First-principles data

Al3Cr5O12 (R3)
functional: r2SCAN+U
modulus of rigidity (G): 137 GPa
tensile modulus: 345 GPa

ScSiB (Imma)
functional: DFT-r2SCAN
modulus of rigidity (G): 120 GPa
tensile modulus: 285 GPa